DFT results

compound	space group	system	functional	remark	result
MgIr4Ge6	I-42m	-	r²SCAN	-	magnitude of CQ(Ir) 114 MHz; Ir NQR frequency ν_NQR (highest line) 57.6 MHz
rhombohedral LaAlO3	R-3c	vacancy of Al next to interstitial H	HSE	the host may rearrange around v_Al–H_i(+1); a level of v_Al–H_i may be missing	total magnetic moment in charge state +1 1 μB
orthorhombic NiPt3	Cmmm, #65	-	r2SCAN+SOC	-	orbital moment of Ni for a-axis magnetisation 0.032 μB; local orbital moment on Ni for spin quantisation along the c axis 0.006 μB
orthorhombic PtGe2(101) deposited on X1-La2SiO5(010)	-	-	r2SCAN+rVV10	this method failed a lab check: work of separation	interfacial work of separation 0.78 J m-2
rhombohedral NaLi5Sn4	R3m, #160	holes	HSE06+SOC	-	Seebeck coefficient at 300 K and a carrier concentration of 1e+21 cm⁻³ -8 μV K⁻¹
amorphous Si53La31Al16 oxide	-	-	r2SCAN+U with HSE06's shift	a learned potential made the glass	computed Tauc bandgap Eg 6.270 eV; refractive index n at λ = 633 nm 1.723
Nb2Co3Zn	P63/mmc	-	r2SCAN+SOC	-	orbital moment of Nb for a-axis magnetisation 0.000 μB
triclinic C12H14IN6O2S	P-1, #2	-	r2SCAN+rVV10	-	net magnetic moment μ 0.00 μB per atom
cubic double perovskite Sr2AlNbO6	-	at 600 kelvin	r²SCAN	-	frequency below which phonons contribute 50% of κL 164 cm^-1; frequency below which phonons contribute 90% of κL 400 cm^-1
monoclinic TiSnO3	P2_1/m, #11	chlorine substitutional on oxygen (Cl_{O}), crystallographic site 2e at (0.81, 0.25, 0.33), synthesis conditions most favoring the defect	r2SCAN+rVV10 with HSE06 band edges	-	defect formation energy ΔHD,q (q = +1, EF = EV) -0.46 eV
Fe4Rh4Pd5	I4/m	-	r2SCAN+SOC	-	local orbital moment on Fe for spin quantisation along the c axis 0.063 μB; local orbital moment on Rh for spin quantisation along the c axis 0.070 μB; orbital moment of Fe for a-axis magnetisation 0.062 μB; orbital moment of Rh for a-axis magnetisation 0.068 μB
monoclinic MgIrBr6	C2/m, #12	193Ir Mössbauer spectrum	r2SCAN+rVV10	-	quadrupole splitting ΔEQ of Ir -4.09 mm/s; EFG tensor eigenvalue Vzz for Ir -26.3 ×10²¹ V/m²; Ir quadrupolar asymmetry parameter ηQ 0.24